Simulation summary

When Cd(In) (site 3 of 3) in Ba₂Mg₃In₄Al (P4̄m2, No. 115) (1 in 16) is calculated with DFT-LDA, the density of electronic states g(E) within roughly 0.4 eV on either side of the Fermi level is 0.461 states/eV per atom.

We ran GGA-PBEsol on In(Ga) in HfCuGaAl (Pmmm, No. 47) (1 in 8) and found that its density of electronic states g(E) within roughly 0.4 eV on either side of the Fermi level is 0.362 states/eV per atom.

We ran HSE06 hybrid DFT on Ag₃Al₅ (P4̄m2, No. 115) and found that its density of electronic states g(E) within roughly 0.4 eV on either side of the Fermi level is 0.325 states/eV per atom.

We ran r2SCAN meta-GGA on Hg(Zn) in ScAuZnIn (F4̄3m, No. 216) (1 in 8) and found that its density of electronic states g(E) within roughly 0.4 eV on either side of the Fermi level is 0.330 states/eV per atom.

We ran OFR2 on Ti₂Ni (Fd3̄m, No. 227) and found that its density of electronic states g(E) within roughly 0.4 eV on either side of the Fermi level is 1.329 states/eV per atom.

When neutral V(Ni) in TiRh₂Ni (P4/mmm, No. 123) (32-atom cell) is calculated with GGA-PBEsol, the density of electronic states g(E) within roughly 0.4 eV on either side of the Fermi level is 0.949 states/eV per atom.

When Pd2Sn (Pnma) is calculated with HSE06 hybrid DFT, the density of electronic states g(E) within roughly 0.4 eV on either side of the Fermi level is 0.272 states/eV per atom.

When CuAuO₂ (P2₁/m, No. 11) is calculated with DFT-LDA, the density of electronic states g(E) within roughly 0.4 eV on either side of the Fermi level is 0.467 states/eV per atom.